Within DD-RSH-CAM, gold in an interstitial position (Au_{i}) in zinc-blende ZnSe is found to have an Au–Se nearest-neighbour bond length for charge +1 of 2.41 Å, an Au–Se nearest-neighbour bond length for charge 0 of 2.38 Å and an Au–Zn nearest-neighbour bond length for charge -1 of 2.46 Å.